DFT results

Task: estimate the MACE-MPA-0 (machine-learned potential) result for Ga6N2P3As [P3m1].
Answer: formation energy per atom -0.23 eV per atom

Task: estimate the RPA@r2SCAN result for Cu2O [P42/mnm] (remark: doubtful: it includes the strain energy of another functional's geometry).
Answer: formation energy per atom -0.30 eV per atom
As measured, Cu2O (cuprite, Pn-3m) has a formation enthalpy of -168.6 kJ/mol (298 K).

Task: estimate the GGA-PBEsol result for Ti3Co2Cu [P-3m1].
Answer: formation energy per atom -0.29 eV per atom

Q: What does r2SCAN+D3(BJ) give for TaSn3S7Te [P3m1]?
A: The formation energy per atom is -0.43 eV per atom.

Q: What does GGA-PBEsol give for Na3GaTe4 [I-42m]?
A: The formation energy per atom is -0.34 eV per atom.

Task: estimate the r²SCAN result for Rh2Cu4Al9 [P-3m1].
Answer: formation energy per atom -0.50 eV per atom

Task: estimate the PET-MAD-S 1.6 (machine-learned potential) result for Ir7Ga [Fm-3m].
Answer: formation energy per atom -0.07 eV per atom

Task: estimate the HSE result for Ti6Bi2O [C2/m].
Answer: formation energy per atom -0.64 eV per atom

Task: estimate the LDA result for Ag3Cu [Pmmn] (remark: doubtful: it includes the strain energy of another functional's geometry).
Answer: formation energy per atom 0.11 eV per atom

Task: estimate the SevenNet-0 (machine-learned potential) result for CaCdSn [P63/mmc].
Answer: formation energy per atom -0.51 eV per atom

Task: estimate the revTPSS result for Ga5NP4 [Imm2] (remark: doubtful: it includes the strain energy of another functional's geometry).
Answer: formation energy per atom -0.30 eV per atom

Q: What does GGA-PBEsol give for Fr2KInCl6 [Fm-3m]?
A: The formation energy per atom is -1.71 eV per atom.

Task: estimate the rev-vdW-DF2 result for GeW4Se10 [P-3m1].
Answer: formation energy per atom -0.23 eV per atom

Task: estimate the rVV10 result for W2TiTe6 [P-6m2].
Answer: formation energy per atom -0.14 eV per atom

Task: estimate the GGA-PBEsol result for Zr2Ti2Ag [Cmmm].
Answer: formation energy per atom -0.01 eV per atom

Task: estimate the SevenNet-0 (machine-learned potential) result for BeHg3STe3 [R3m].
Answer: formation energy per atom -0.17 eV per atom

Q: What does r²SCAN give for LaGeO2Br [I4mm]?
A: The formation energy per atom is -2.39 eV per atom.

Q: What does HSE give for La4AgS7 [C2/m] (remark: doubtful: it includes the strain energy of another functional's geometry)?
A: The formation energy per atom is -1.95 eV per atom.

Q: What does HSE give for Pb2SnHgTe4 [P2/m] (remark: doubtful: it includes the strain energy of another functional's geometry)?
A: The formation energy per atom is -0.29 eV per atom.

Q: What does WC give for Sr2GeF8 [C2/m] (remark: doubtful: it includes the strain energy of another functional's geometry)?
A: The formation energy per atom is -3.47 eV per atom.

Q: What does HSE give for LaMg2Si2 [P-3m1] (remark: doubtful: it includes the strain energy of another functional's geometry)?
A: The formation energy per atom is -0.35 eV per atom.

Task: estimate the BEEF-vdW result for TiVSnS6 [R3].
Answer: formation energy per atom -0.81 eV per atom

Q: What does SOGGA11 give for Zr3TiC2Ga2 [P3m1]?
A: The formation energy per atom is -0.93 eV per atom.

Q: What does HSE give for Y2FeMoCSi2 [Cm]?
A: The formation energy per atom is -0.45 eV per atom.